Simulation summary

V$_{2}$PtS$_{6}$ (C2/m, #12), ultrathin sheet, 2 layers; DFT (LDA); theoretical band-gap energy: 0.00 eV
NiCu3 (I4/mmm), (100) surface, 5.3 Å film; DFT-HSE06; theoretical band-gap energy: 0.00 eV; vs measured: bulk Cu0.75Ni0.25 (alloy, Fm-3m): band gap 0 eV (metallic, no gap)
Pt$_{5}$Nb$_{2}$Ta$_{2}$ (Immm, #71); vdW-DF-cx; theoretical band-gap energy: 0.00 eV
YC(010) slab (C2/m, #12), 8.7 Å film; HSE12s; theoretical band-gap energy: 0.00 eV
LuLiTe$_{2}$ (P$\bar{3}$m1, #164); PBEsol0; theoretical band-gap energy: 2.29 eV
ScKSeTe(11$\bar{2}$0) slab (R3m, #160), 6.1 Å film; DFT-HSE06; theoretical band-gap energy: 1.93 eV
Si$_{4}$C(11$\bar{2}$0) slab (R$\bar{3}$m, #166), 7.0 Å film; vdW-DF3-opt2; theoretical band-gap energy: 0.00 eV; vs measured: Si0.8C0.2 (alloy, amorphous): band gap 2.0 eV (film, plasma-deposited from SiH4 and C2H4)
Zn$_{4}$Rh$_{5}$Mg(110) slab (P4/mmm, #123), 8.5 Å film; HISS; theoretical band-gap energy: 0.00 eV
Pd$_{2}$Sc$_{2}$Ge$_{3}$(110) slab (Cmcm, #63), 7.8 Å film; DFT-HSE06; theoretical band-gap energy: 0.00 eV
Mg4PdAl, (100) film, about 10 Å thick, with Cd for the outermost Mg; DFT-HSE06; theoretical band-gap energy: 0.00 eV
SnCdPb$_{2}$Se$_{4}$(11$\bar{2}$0) slab (R3m, #160), 8.4 Å film; DFT-HSE06; theoretical band-gap energy: 1.63 eV
Al$_{2}$ZnSe$_{4}$(101) slab (I$\bar{4}$2m, #121), 14.6 Å film; r2SCAN+D4; theoretical band-gap energy: 2.46 eV; vs measured: bulk Al2ZnSe4 (I-4): band gap 3.5 eV (single crystal, 298 K)
HgPbBaO$_{2}$Br$_{2}$(010) slab (Cm, #8), 10.3 Å film; r2SCAN+rVV10; theoretical band-gap energy: 3.20 eV
Ru$_{3}$Ti$_{2}$Y(110) slab (P4/mmm, #123), 6.6 Å film; DFT-PBEsol; theoretical band-gap energy: 0.00 eV
Cd$_{3}$ZnSe$_{4}$ (Amm2, #38); DFT-HSE06; theoretical band-gap energy: 1.79 eV
Ga$_{3}$NAsSb(010) slab (Imm2, #44), 5.9 Å film; DFT-r2SCAN; theoretical band-gap energy: 0.00 eV
Ga$_{4}$IrFeY$_{2}$(110) slab (Amm2, #38), 8.9 Å film; r2SCAN+rVV10 (remark: not the ground state); theoretical band-gap energy: 0.00 eV
Al2GaB3N6 (P31m); HSE06@PBE; theoretical band-gap energy: 5.44 eV
ZnAgCr$_{4}$Te$_{8}$ (F$\bar{4}$3m, #216); r2SCAN+rVV10; theoretical band-gap energy: 0.00 eV
HgMgTe$_{2}$ (Pmn2$_{1}$, #31); HSE12s; theoretical band-gap energy: 1.36 eV
Sn$_{2}$CuAu(10$\bar{1}$0) slab (P$\bar{3}$m1, #164), 11.0 Å film; DFT-HSE06; theoretical band-gap energy: 0.00 eV
TiZrHf$_{2}$Se$_{8}$ (P2/m, #10), ultrathin sheet, 2 layers; HISS+SOC; theoretical band-gap energy: 0.95 eV
HgCd$_{4}$S$_{4}$Se(010) slab (Imm2, #44), 8.3 Å film; DFT-r2SCAN; theoretical band-gap energy: 1.48 eV
GaInPd$_{2}$Ca, (100) slab, about 9 Å thick (on the ordered crystal's own axes), with Al for the outermost Ga; DFT-HSE06; theoretical band-gap energy: 0.00 eV
In$_{3}$Zr$_{5}$, (110) slab, about 8 Å thick ({101} on the underlying tetragonal axes), with Sn for the outermost In; DFT-HSE06; theoretical band-gap energy: 0.00 eV
Hf2TaSe3Te3 (Cm), sheet, 1 layer; rVV10; theoretical band-gap energy: 0.00 eV
CuGePSe (R3m), (11-20) surface, 17.3 Å film; DFT (LDA); theoretical band-gap energy: 0.00 eV
InMgCa$_{2}$O (P4/mmm, #123); HSE12s; theoretical band-gap energy: 0.00 eV
Ta$_{2}$ZrC$_{3}$(010) slab (C2/c, #15), 14.3 Å film; MVS; theoretical band-gap energy: 0.00 eV
SbTeSe (C2/m, #12); DFT-PBEsol; theoretical band-gap energy: 0.00 eV
SnPb3TeSSe2 (C2/m, monoclinic); TPSSh; theoretical band-gap energy: 0.56 eV
BiCaBS$_{4}$ (C2/m, #12), ultrathin sheet, 1 layer; rVV10; theoretical band-gap energy: 2.03 eV